At the r²SCAN level, the Si vacancy (V_Si) near the SiO2/4H-SiC(1-100) interface (5.5 Å into the 4H-SiC from interface 1, at a site bonded to 4 C, Fermi level at the VBM of 4H-SiC, against Si) (remark: one site in one model; not checked against measurements) shows a formation energy of the defect with charge q = -1 of 8.57 eV, a formation energy of the defect with charge q = -2 of 10.68 eV, a formation energy of the defect with charge q = -3 of 13.24 eV and a formation energy of the defect with charge q = -4 of 16.23 eV. According to DD-PBE0, O interstitial in 3:1:2 (In:Ga:Zn) amorphous In-Ga-Zn oxide (site hosting a peroxo group at defect charge 0, one O neighboring Zn at 1.93 Å and In at 2.44 Å, its partner three In at 2.27, 2.31 and 2.32 Å, Fermi level at the bottom of the conduction band, with respect to 1/2 O2) (remark: a learned potential made the glass; not checked against measurements, and a related check on crystals missed; one site in one model) has a formation energy at charge 0 of 1.15 eV. At the HISS level, a gallium vacancy near the interface of an Al2O3 layer on the Ga-terminated GaAs(001) surface (0.8 Å into the GaAs from interface 1, the upper cation-terminated (001) face of GaAs against Al2O3, at a site bonded to 2 As + 2 O, Fermi level at the VBM of GaAs, against α-Ga) (remark: one site in one model; includes a wider rearrangement of the stack; not converged with the cell's size; a hybrid's energy for a metal is a doubtful reference; not checked against measurements) shows a formation energy of the defect with charge q = +1 of 3.38 eV. At the r2SCAN+rVV10//rev-vdW-DF2 level, SiHCl2 on Co/Si-terminated CoSi(100) in the presence of preadsorbed chlorine (8.5 × 10¹⁴ atoms/cm²) (1.17 nm² of surface per periodic cell) (remark: the same calculation in rev-vdW-DF2 missed its lab check on clean surfaces; the surface itself rearranges; the energy of spin polarization is rev-vdW-DF2's; the slab's lower magnetic state isn't used) shows a formation energy (gas-phase references: HCl, SiH4, H2) of -0.97 eV and a change in E_ads with respect to the pristine surface (positive = less strongly bound) of 2.44 eV. According to r²SCAN, interstitial H in the SiO2/Si(001) interface region (d = 0.4 Å from interface 1 into the a-SiO2, q = +1: bonded to 1 O, q = -1: bonded to 1 Si, Fermi level at the valence-band maximum of Si, relative to H2 molecules) (remark: one site in one model; its rebonding leaves an atom further out short of a bond; not checked against measurements) has a formation energy of the defect with charge q = 0 of 1.41 eV. According to r2SCAN+rVV10//rev-vdW-DF2, SiH3SiH2 on Ni/Si-terminated NiSi(111) in the presence of preadsorbed chlorine (6.9 × 10¹⁴ atoms/cm²) (1.16 nm² of surface per periodic cell) (remark: the same calculation in rev-vdW-DF2 missed its lab check on clean surfaces) has a formation energy referenced to gas-phase SiH4 and H2 of -0.75 eV and a change in E_ads with respect to the pristine surface (positive = less strongly bound) of 0.32 eV. According to RPBE//rev-vdW-DF2, CH2 adsorbed on the CH3-precovered Si-terminated CoSi2(111) surface (5.4 CH3/nm²) (1.12 nm² of surface per periodic cell) (remark: the same calculation in rev-vdW-DF2 missed its lab check on clean surfaces; the surface itself rearranges) has a formation energy referenced to gas-phase CH4 and H2 of 1.26 eV and a change in E_ads with respect to the pristine surface (positive = less strongly bound) of 0.08 eV. At the HISS level, interstitial O near the interface of amorphous HfO2 on amorphous Al2O3 (0.9 Å into the amorphous Al2O3 from interface 2, bonded to 2 O at charge +2, bonded to 2 Al + 2 Hf at charge -2, Fermi level at the VBM of amorphous HfO2, against O2 molecules) (remark: one site in one model; the defect moves or rebonds away from this site; not converged with the cell's size; not checked against measurements) shows a formation energy of the defect with charge q = 0 of 1.05 eV and a formation energy of the defect with charge q = -2 of 5.35 eV. According to HISS, an O vacancy in the interfacial region of orthorhombic Hf0.5Zr0.5O2(100) on amorphous Al2O3 (2.9 Å into the amorphous Al2O3 from interface 2, at a site bonded to 3 Al, Fermi level at the VBM of orthorhombic Hf0.5Zr0.5O2, against O2 molecules) (remark: one site in one model; a lower structure may be missing; not checked against measurements) has a formation energy of the defect with charge q = +2 of -4.82 eV. According to optB88-vdW//rev-vdW-DF2, the F-precovered (12.1 atoms/nm²) Si termination of tetragonal WSi2(112) with one H adatom added (1.24 nm² of surface per periodic cell) (remark: the same calculation in rev-vdW-DF2 missed its lab check on clean surfaces; the surface itself rearranges; the layer has a lower arrangement that the search missed; the search may have missed a lower arrangement of the layer; may include a further rebuilding of the surface) has an E_f [reference species: H2(g)] of -0.36 eV and a change in E_ads with respect to the pristine surface (positive = less strongly bound) of 0.22 eV. According to r2SCAN+rVV10//rev-vdW-DF2, Ni(C2H5)Cl adsorbate on Ni2Al3(10-11), Al-terminated (remark: the same calculation in rev-vdW-DF2 missed its lab check) has a ΔEf [Ni(s), CH4(g), HCl(g), H2(g) reference] of -1.42 eV. According to HSE, an Al vacancy near the Si3N4/Al0.25Ga0.75N interface, polar faces of Al0.25Ga0.75N (3.2 Å into the Al0.25Ga0.75N from interface 1, the metal face, (0001), of Al0.25Ga0.75N against Si3N4, at a site bonded to 4 N, Fermi level at the VBM of Al0.25Ga0.75N, against fcc Al) (remark: one site in one model; a nearby site is lower; a lower state of another sort isn't counted; the defect moves or rebonds away from this site; a hybrid's energy for a metal is a doubtful reference; not checked against measurements) has a formation energy of the defect with charge q = -3 of 14.86 eV.